BiHf2KO6 (space group R3)
functional: MVS
calculated smallest direct gap: 4.516 eV

Cs2Rb2HgSb2 (space group R-3m), +2% biaxial strain in the (0001) plane, other dimensions held
functional: HSE
mean distance to the nearest neighbour: 3.378 Å
shortest distance from Sb to its first shell of neighbours: 2.676 Å
longest distance from Sb to its first shell of neighbours: 2.676 Å

Mn4GaTl (space group Cmmm)
functional: LDA
remark: doubtful: it includes the strain energy of another functional's geometry
formation energy: 0.2 eV per atom

As2GaIn4P3 (space group Imm2)
functional: revTPSS
remark: doubtful: it includes the strain energy of another functional's geometry
formation energy: -0.2 eV per atom

TaCuAgAl (space group F-43m)
functional: GGA-PBEsol
calculated band gap: 0.0 eV

CdPb2SnTe4 (space group R3m), -1% uniaxial strain along [0001]
functional: r²SCAN
volume: 32 Å³ per atom

AsRuSe (space group P21)
functional: GGA-PBEsol
formation energy: -0.5 eV per atom

Cd3SSe3Sn2Te (space group Cm)
functional: PET-OMat-S (machine-learned potential)
bulk modulus: 22 GPa